Computed values

PBEsol gives hexagonal AuScO<sub>2</sub> [P6<sub>3</sub>/mmc] a density of 8.40 g/cm^3.

r2SCAN+U gives BaCrF4 [I4/mcm] a density of 4.34 g/cm^3 and an energy above the lowest-energy combination of other phases of 50 meV per atom.

r2SCAN+rVV10 predicts that FeOCl-type ZrNCl has a density of 3.96 g/cm^3, an energy above the lowest-energy combination of other phases of 59 meV per atom and a cohesive energy of 6.16 eV per atom.

In experiments on Sr2MnMoO6 ((NH4)3FeF6 type, Fm-3m), the density is 5.516 g/cm³ (X-ray density). r2SCAN+U+rVV10 gives monoclinic Sr<sub>2</sub>MnMoO<sub>6</sub> [P2<sub>1</sub>/c] a density of 5.52 g/cm^3 and an energy above the lowest-energy combination of other phases of -17 meV per atom.

r2SCAN+U+rVV10 predicts that trigonal MnMoBr<sub>6</sub> [P312] has a density of 4.70 g/cm^3 and a D(E<sub>F</sub>) of 0.50 per eV per atom.

Measurements on TiO2 (Pnma) find a density of 3.87 g/cm³ (TiO2-R (ramsdellite)). Measurements on TiO2 (rutile, P42/mnm) find a cohesive energy of 458 kcal/mol, or 6.62 eV per atom. PBE gives ramsdellite TiO<sub>2</sub> a density of 3.77 g/cm^3, an energy above the lowest-energy combination of other phases of 59 meV per atom and a cohesive energy of 6.84 eV per atom.

r2SCAN gives trigonal Be<sub>2</sub>GaPTe<sub>2</sub> [P3m1] a density of 4.75 g/cm^3, an energy above the lowest-energy combination of other phases of 13 meV per atom and a cohesive energy of 3.53 eV per atom.

r2SCAN predicts that tetragonal CsCoFeO<sub>4</sub> [I-4] has a density of 3.75 g/cm^3, an energy above the lowest-energy combination of other phases of 27 meV per atom and a cohesive energy of 4.59 eV per atom.